Simulation summary

crystal & symmetry & system & method & result \\
\hline
HfSiC2 & No. 160 & - & rev-vdW-DF2 & volume 13.2 A^3/atom \\
Sr2RuNbO6 & I4/m & -1% biaxial strain in the (001) plane & MACE-MPA-0 (machine-learned potential) & volume 12.9 A^3/atom \\
MoSTe & No. 164 & - & PBE+D3(BJ) & volume 20.6 A^3/atom \\
Pt3PdSi4 & Pm & - & PET-OMAD-S (machine-learned potential) & shear modulus (VRH average) 64.67 GPa; polycrystalline Young's modulus (Hill) 173.1 GPa \\